Simulation summary

PBEsol on r2SCAN geometries run on RuAl (Pm3̄m), nickel diffusion via vacancies, on Al's site, paired with a vacancy of Al (remark: not checked against measurements; a lower, disordered structure isn't counted; an upper bound; activation energies built on it missed their lab check) finished: Em (3D) = 3.34 eV, energy of the highest solute–vacancy exchange transition state above the lowest-energy solute–vacancy pair = 1.67 eV
DD-r2SCAN run on diamond cubic Si, Oᵢ migration, path: the lowest for long-range travel, charge 0 finished: E_mig = 2.61 eV
DFT (PBEsol) run on bixbyite In₂O₃ (Ia3̄), Auᵢ migration, path: the lowest for long-range travel, charge +1 (remark: not checked against measurements) finished: E_mig = 0.92 eV, migration volume (positive if pressure raises the barrier) = 4.4 Å³, biaxial strain sensitivity of the activation energy for migration, (001) plane, tension positive, signed minimum over orientations = -101 meV/%, highest slope of migration energy vs. tensile biaxial strain in the (001) plane among hop orientations = 7 meV/%, min. dE_m/dε over orientations (uniaxial stress ∥ [110], tensile ε > 0) = -75 meV/%, maximum strain derivative of the migration barrier over orientations, uniaxial stress along [110] (tensile strain positive) = 46 meV/%
DFT (PBEsol) run on Zr vacancy on Si-terminated C49 ZrSi2(021), ideal cut (remark: the same calculation in r2SCAN missed its lab check on pure metals' adatoms; its lowest form is Si vacancy plus Si on Zr's site; a lower path may exist; a lower form of the defect may exist; another, rearranged cut of this plane is lower; this ideal face wouldn't be stable in equilibrium) finished: hopping barrier across [100] = 4.32 eV, diffusion activation energy Q = E_f + Em across [100], stoichiometric crystal at 300 °C = 5.27 eV, migration energy perpendicular to [100] referenced to the lowest metastable state on the path = 3.91 eV, E‡ for migration at right angles to [100], relative to the unreconstructed defect configuration = 3.87 eV
DFT (PBEsol) run on the Si vacancy on Si-terminated CuAl2-type Ta2Si(211), ideal cut (remark: the same calculation in r2SCAN missed its lab check on pure metals' adatoms; its lowest form is Ta vacancy plus Ta on Si's site; another, rearranged cut of this plane is lower; this ideal face wouldn't be stable in equilibrium) finished: Em∥, migration barrier in the [1̄11] direction = 2.64 eV, sum of formation and migration energies for diffusion along [1̄11], stoichiometric composition at 300 °C = 3.77 eV, migration barrier along [1̄11] relative to the lowest metastable state on the path = 2.19 eV
PBEsol on r2SCAN geometries run on Al₃Sc (Pm3̄m), tungsten diffusion via vacancies, on Al's site, paired with a vacancy of Al (remark: not checked against measurements; activation energies built on it missed their lab check) finished: Em (3D) = 2.18 eV, energy of the highest solute–vacancy exchange transition state above the lowest-energy solute–vacancy pair = 2.18 eV
r2SCAN meta-GGA run on zinc-blende ZnS, V_S-mediated O_S diffusion, path: the lowest for long-range travel, charge 0 (remark: not checked against measurements) finished: E_mig = 2.77 eV
r2SCAN meta-GGA run on Si surface vacancy on CsCl-structured OsSi(111) with Si termination, ideal cut, lowest-energy termination (remark: this method missed its lab check on pure metals' adatoms; this ideal face wouldn't be stable in equilibrium; uses lower magnetic states in which it wasn't relaxed) finished: energy barrier to migration = 0.31 eV, activation energy for diffusion (formation + migration), stoichiometric crystal at 300 °C = 2.32 eV